Calculations on intermetallic Ba2Sr6RhPd (space group Fm-3m, #225) with DFT (r2SCAN) yield an average Bader charge of Ba of 0.25 e, an average Bader charge of Sr of 0.93 e, an average Bader charge of Rh of -3.24 e and an average Bader charge of Pd of -2.60 e.
Calculations on RbTlC2O6 (space group C2/c, #15) with DFT (r2SCAN) yield a non-SOC r2SCAN band gap of 2.14 eV.
Calculations on the barium zinc nitride Ba2ZnN2 (space group I4/mmm, #139) with r2SCAN+SOC yield a valence-band spin splitting of 0.00 meV, a spin-splitting coefficient αVB of 0.00 eV Å, a conduction band spin-splitting energy of 0.00 meV and a conduction-band spin-splitting coefficient α of 0.00 eV Å.
Calculations on Sr3Pb3Cu3O8Cl (space group Pm) with r2SCAN+U+rVV10 yield a maximum local spin magnetic moment μ_spin within a sphere of 0.58 Bohr magnetons.
With r2SCAN+rVV10, we obtain for C12H12F6N4Si (space group P-1) a silicon 3p occupation number per atom of 0.6, an occupied Si 3p band centre relative to the VBM of -5.36 eV, a carbon 2p occupation number per atom of 2.7, an occupied C 2p band centre relative to the VBM of -4.80 eV, a nitrogen 2p occupation number per atom of 3.2 and an occupied N 2p band centre relative to the VBM of -6.06 eV.
With r2SCAN+U, we obtain for the strontium iron technetium oxide Sr2FeTcO6 (space group I4/m, #87) a Vzz(Tc) of 0.51 ×10²¹ V/m², an EFG asymmetry parameter η at the Tc site of 0.00, a magnitude of the Tc quadrupole coupling constant of 1.58 MHz and a maximum technetium nuclear quadrupole resonance (NQR) frequency of 0.263 MHz.
Calculations on intermetallic CaAuIn5 (space group P4/mmm, #123) with DFT (r2SCAN) yield an imaginary dielectric function ε2 (interband only) at 3 eV of 13 and an imaginary dielectric function ε2 (interband only) at 5 eV of 2.9.
With DFT (r2SCAN), we obtain for the magnesium vanadium germanide MgV6Ge6 (space group P6/mmm, #191) a real dielectric function ε1(633 nm) of 5.8 and an imaginary dielectric function ε2(633 nm) of 18.